optPBE-vdW run on Ga2Mo2C (P63/mmc) finished: ΔEf = -0.2 eV/atom
DFT-PBEsol run on V2Au2Al3Ga (Fmmm) finished: ΔEf = -0.3 eV/atom
DFT (LDA) run on Te4As3PS2 (Cm) (remark: doubtful: the reference from which the result counts may be unsound) finished: ΔEf = -0.1 eV/atom
DFT (r2SCAN) run on PdCoFe10 (P-1) finished: ΔEf = -0.1 eV/atom
PBEsol+D3 run on Ba3As2N (P-62m) (remark: doubtful: it includes the strain energy of another functional's geometry) finished: ΔEf = -0.8 eV/atom
DFT-PBEsol run on ZrTaCoNi3 (Cm), Cm order with 42% unlike pairs finished: ΔEf = -0.3 eV/atom
MS-PBEl run on ZrMn6AlIn3Sn2 (P-6m2), spins ferromagnetic (remark: doubtful: it includes the strain energy of another functional's geometry) finished: ΔEf = -0.1 eV/atom
DFT-PBEsol run on Mg3IrO6 (R-3) finished: ΔEf = -1.9 eV/atom
WC run on Rh2SrSiGe (Cm) (remark: doubtful: it includes the strain energy of another functional's geometry) finished: ΔEf = -0.9 eV/atom
MS-B86bl run on W2Hf3C2N3 (R3m) (remark: doubtful: it includes the strain energy of another functional's geometry) finished: ΔEf = -0.7 eV/atom
rSCAN run on ordered BaCuP0.5As0.5 (P-6m2) finished: ΔEf = -0.9 eV/atom
DFT (r2SCAN) run on AgKRbSb (P-6m2) finished: ΔEf = -0.4 eV/atom
MS-B86bl run on SnHg5Se4Te2 (Pmm2) (remark: doubtful: it includes the strain energy of another functional's geometry) finished: ΔEf = 0.1 eV/atom
PBEsol+SOC run on Pt3W2 (I4/mmm) (remark: doubtful: it includes the strain energy of another functional's geometry) finished: ΔEf = -0.2 eV/atom
PET-OMat-S (machine-learned potential) run on cubic Laves phase Be2Ta finished: ΔEf = -0.2 eV/atom
SevenNet-0 (machine-learned potential) run on Ca2LuRuO6 (C2/m) finished: ΔEf = -2.5 eV/atom
DFT (LDA) run on Zn6S2Se3Te (Pm) (remark: doubtful: it includes the strain energy of another functional's geometry) finished: ΔEf = -0.7 eV/atom
DFT (LDA) run on Mg2Co5Fe (I4/mmm) finished: ΔEf = 0.1 eV/atom
hybrid DFT (HSE06) run on AgZrGe2 (P4/nmm) finished: ΔEf = -0.4 eV/atom
hybrid DFT (HSE06) run on NiO2 (Fm-3m) (remark: doubtful: it includes the strain energy of another functional's geometry) finished: ΔEf = 0.3 eV/atom
MACE-MPA-0 (machine-learned potential) run on PtSnTiS6 (R3) (remark: doubtful: it includes the strain energy of another functional's geometry) finished: ΔEf = -0.6 eV/atom
DFT-PBEsol run on InBa8N4 (R-3m) finished: ΔEf = -0.5 eV/atom
vdW-DF-C09 run on Sr2CPNIBr (Pm) (remark: doubtful: it includes the strain energy of another functional's geometry) finished: ΔEf = -1.4 eV/atom
hybrid DFT (HSE06) run on BaLuTe2Br (P4/mmm) finished: ΔEf = -1.8 eV/atom
DFT (r2SCAN) run on Co6IrTa (P4/mmm) (remark: doubtful) finished: ΔEf = 0.0 eV/atom
DFT (r2SCAN) run on ZrTe (P63mc) finished: ΔEf = -0.5 eV/atom
MS1 run on AuSbO2 (R-3m) finished: ΔEf = -0.5 eV/atom
DFT (LDA) run on AgAuHf (I4mm) finished: ΔEf = -0.4 eV/atom
SevenNet-0 (machine-learned potential) run on Hf4Si2CN (P-3m1) finished: ΔEf = -1.0 eV/atom
PET-OMat-S (machine-learned potential) run on Au5Sr (P6/mmm) finished: ΔEf = -0.5 eV/atom
DFT (r2SCAN) run on Zr3SiO (Cmcm) finished: ΔEf = -1.7 eV/atom
AM05 run on Hf2S2SeTe (P21/m) (remark: doubtful: it includes the strain energy of another functional's geometry) finished: ΔEf = -1.4 eV/atom